DFT results

Zn₄CdO₅ (space group Cmc2₁) | r2SCAN | crystal density 5.98 g/cm3 | energy above the convex hull of competing phases 20 meV per atom | E_coh per atom 3.63 eV per atom
Mg7Ta16AsO48 (space group Fmmm) | HSE06 | calculated band-gap energy 0.00 eV
V3MoO6 (space group R3) | r²SCAN+U | ΔG(*OH) -0.15 eV | OER overpotential 1.77 V | ΔG(OH* → O*) 0.16 eV
CoV (space group Pm3̄m) | r2SCAN | lowest energy change on exchanging the positions of two dissimilar atoms 1.03 eV
Al₄ZnNi (space group I4₁/amd) | r2SCAN | ΔHf -0.27 eV per atom
IrO2 (space group Pa-3), (111) surface | r2SCAN | DFT-r2SCAN adsorption energy of atomic hydrogen -1.07 eV | DFT-r2SCAN adsorption energy of atomic sulfur -0.15 eV | hydrogen adsorption energy minus sulfur adsorption energy with the r2SCAN meta-GGA functional -0.92 eV
OsY₂C₂ (space group Pnma) | r2SCAN | magnetic moment 0.00 μB per atom
Al₂₂Mg₇O₄₀ (space group Cm), Fᵢ defect | r²SCAN, against HSE06's band edges | acceptor ionisation energy (EA − EV) 1.34 eV | deepest defect level measured from the nearest band edge 1.34 eV
Ru₃YSi₂ (space group P6/mmm), (202̄1) face | r2SCAN | surface energy σ 1.95 J/m^2
AlPd₄Si (space group Pnma) | r2SCAN | magnetic moment 0.00 μB per atom
CdHg₄Se₄S (space group Imm2) | r2SCAN | ΔHf -0.35 eV per atom
ZrGe (space group Fm3̄m) | r2SCAN | crystal density 6.65 g/cm3 | E_coh per atom 5.64 eV per atom | D(EF) 0.198 per eV per atom
Pt₂ZrSi₂ (space group I4/mmm) | r2SCAN | magnetic moment 0.00 μB per atom
In₈Zn₇CdP₈S₈ (space group P1), (1̄35) face | r2SCAN | surface energy σ 0.58 J/m^2
Be₁₆Hg₁₅CaTe₃₂ (space group I4̄) | HSEsol | calculated band gap including spin-orbit coupling 1.61 eV | crystal density 6.91 g/cm3 | energy above the convex hull of competing phases 33 meV per atom
CdMg₃Th₂ (space group P6₃/mmc) | r²SCAN+rVV10 | calculated band-gap energy 0.00 eV